DFT results

monoclinic HfO2, nitrogen-hydrogen pair (N_O–H_i), at the O site with 3 Hf neighbors (average distance 2.08 Å), spin moment 0 μB in the +2 charge state and 1 μB in the +1 charge state
functional: DD-r2SCAN
remark: a lower electronic state was found; one charge is never the lowest (negative U); the carrier changes its orbital on the way; one vibration describes it poorly; the host also self-traps holes; such barriers missed their lab check, and real ones can be far lower
classical hole capture barrier at charge +1 from the configuration coordinate diagram: 0.20 eV
hole capture barrier from Marcus theory (initial charge state +1): 0.11 eV

diamond cubic Si [Fd-3m], Sn on Si's site next to a vacancy of Si, net spin 1 μB at charge +1 and 2 μB at charge 0
functional: DFT (r2SCAN)
remark: it has rearranged away from the named sites; the spin is unsure; depends on the cell's size; such barriers missed their lab check, and real ones can be far lower
classical hole capture barrier at charge 0 from the configuration coordinate diagram: 0.17 eV
hole capture barrier from Marcus theory (initial charge state 0): 0.11 eV

diamond-cubic Ge [Fd-3m], interstitial Ti, net spin 2 μB at charge +2 and 3 μB at charge +1
functional: HISS
remark: from an extrapolated curve; such barriers missed their lab check, and real ones can be far lower
classical hole capture barrier at charge +1 from the configuration coordinate diagram: 0.39 eV

GaN, nitrogen-site fluorine (F_N), total spin moment of 0 μB in the +2 charge state and 1 μB in the +1 charge state
functional: DD-r2SCAN
remark: one charge is never the lowest (negative U); one vibration describes it poorly; from an extrapolated curve; such barriers missed their lab check, and real ones can be far lower
classical barrier for electron capture at charge state +2 (configuration-coordinate diagram): 0.06 eV
non-radiative electron-capture barrier by Marcus theory, starting from charge state +2: 0.07 eV
hole capture barrier from Marcus theory (initial charge state +1): 0.80 eV

beta-N4Si3 [P63/m], antisite nitrogen on the silicon sublattice (N_Si), total spin moment of 1 μB in the -2 charge state and 0 μB in the -3 charge state
functional: hybrid DFT (HSE06)
remark: the carrier changes its orbital on the way; such barriers missed their lab check, and real ones can be far lower
classical barrier for electron capture at charge state -2 (configuration-coordinate diagram): 0.01 eV
non-radiative electron-capture barrier by Marcus theory, starting from charge state -2: 0.00 eV
hole capture barrier from Marcus theory (initial charge state -3): 0.55 eV

InP, indium-site gold (Au_In), total spin moment of 3 μB in the +1 charge state and 2 μB in the 0 charge state
functional: hybrid DFT (HSE06)
remark: the spin is unsure; from an extrapolated curve; such barriers missed their lab check, and real ones can be far lower
classical barrier for electron capture at charge state +1 (configuration-coordinate diagram): 2.00 eV

4H-SiC [P63mc], interstitial O, net spin 1 μB at charge +1 and 0 μB at charge 0, in a metastable form at charge 0
functional: DD-r2SCAN
remark: from an extrapolated curve; such barriers missed their lab check, and real ones can be far lower
classical hole capture barrier at charge 0 from the configuration coordinate diagram: 0.11 eV
hole capture barrier from Marcus theory (initial charge state 0): 0.06 eV

alpha-Al2O3, aluminum-site hafnium (Hf_Al), total spin moment of 0 μB in the +1 charge state and 1 μB in the 0 charge state
functional: DD-r2SCAN
remark: from an extrapolated curve; such barriers missed their lab check, and real ones can be far lower
classical barrier for electron capture at charge state +1 (configuration-coordinate diagram): 0.31 eV

GaInO4Zn [P2/m], lithium-vacancy pair (Li_Zn–V_In), ordered cation arrangement, at the In site with 6 O nearest neighbours, mean distance 2.19 Å, net magnetization 2 μB in charge state 0 and 1 μB in charge state -1
functional: DFT (r2SCAN)
remark: the same atoms are lower as another defect; such barriers missed their lab check, and real ones can be far lower
classical barrier for electron capture at charge state 0 (configuration-coordinate diagram): 0.29 eV

α-quartz O2Si, silicon-site scandium (Sc_Si), overall spin moment 2 μB when the defect charge is +1, 1 μB when it is 0, metastable arrangement when it is +1
functional: hybrid DFT (HSE06)
remark: the same atoms are lower as another defect; the carrier changes its orbital on the way; from an extrapolated curve; such barriers missed their lab check, and real ones can be far lower
classical hole capture barrier at charge 0 from the configuration coordinate diagram: 0.12 eV
hole capture barrier from Marcus theory (initial charge state 0): 0.12 eV

c-In2O3, indium-site iron (Fe_In), at the In site with 6 O neighbors (average distance 2.19 Å), spin moment 4 μB in the +1 charge state and 5 μB in the 0 charge state
functional: DD-r2SCAN
remark: the host also self-traps holes; from an extrapolated curve; such barriers missed their lab check, and real ones can be far lower
classical hole capture barrier at charge 0 from the configuration coordinate diagram: 0.02 eV

monoclinic Ga2O3, oxygen-site carbon (C_O), at the O site with 3 Ga neighbors (average distance 1.87 Å), spin moment 1 μB in the +5 charge state and 0 μB in the +4 charge state
functional: DFT (r2SCAN)
remark: it has rearranged away from the named sites; the same atoms are lower as another defect; an unsure charge correction; one vibration describes it poorly; one charge would lose its carrier to a band; the host also self-traps holes; such barriers missed their lab check, and real ones can be far lower
classical hole capture barrier at charge +4 from the configuration coordinate diagram: 0.64 eV

monoclinic ZrO2 [P21/c], W on Zr's site, net spin 2 μB at charge 0 and 3 μB at charge -1
functional: DD-r2SCAN
remark: from an extrapolated curve; such barriers missed their lab check, and real ones can be far lower
classical barrier for electron capture at charge state 0 (configuration-coordinate diagram): 0.05 eV
non-radiative electron-capture barrier by Marcus theory, starting from charge state 0: 0.05 eV

zinc-blende SiGe [F-43m], interstitial Ge, an ordered alloy, net spin 0 μB at charge +2 and 1 μB at charge +1
functional: DFT (r2SCAN)
remark: one charge is never the lowest (negative U); from an extrapolated curve; such barriers missed their lab check, and real ones can be far lower
classical hole capture barrier at charge +1 from the configuration coordinate diagram: 0.65 eV